{"formula": "Ru3Ni", "sg": "P-6m2", "case": "(11-20) surface, 8.0 Å film", "xc": "EV93", "work function [eV]": 3.8}
{"formula": "(110)-oriented cubic Ca2AgIn surface", "sg": "Fm-3m, No. 225", "case": "thickness t = 5.3 Å", "xc": "HISS", "work function [eV]": 3.1}
{"formula": "(110)-oriented tetragonal Ca5Ag surface", "sg": "P4/mmm, No. 123", "case": "thickness t = 8.0 Å", "xc": "DFT (PBEsol)", "work function [eV]": 2.8}
{"formula": "LaCoGe2", "case": "(001) thin film, ~8 Å thick, outermost Co replaced by Fe", "xc": "r2SCAN meta-GGA", "remark": "doubtful", "work function [eV]": 3.7}
{"formula": "(11-20)-oriented rhombohedral Ba2PtAl2 surface", "sg": "R-3m, No. 166", "case": "thickness t = 8.6 Å", "xc": "r2SCAN meta-GGA", "work function [eV]": 2.5}
{"formula": "In2Te", "case": "(110) thin film, ~12 Å thick, outermost In replaced by Au", "xc": "HSE06 hybrid DFT", "remark": "doubtful", "work function [eV]": 4.3}
{"formula": "(110)-oriented monoclinic Ce4N2Se3 surface", "sg": "C2/c, No. 15", "case": "thickness t = 7.8 Å", "xc": "DFT (PBEsol)", "work function [eV]": 3.1}
{"formula": "(001)-oriented A15 Fe surface", "sg": "Pm-3n, No. 223", "case": "thickness t = 5.0 Å", "xc": "DFT (PBEsol)", "work function [eV]": 4.1, "lab value": "Fe (bcc, Im-3m): work function 4.68 eV (single crystal, (001) face)"}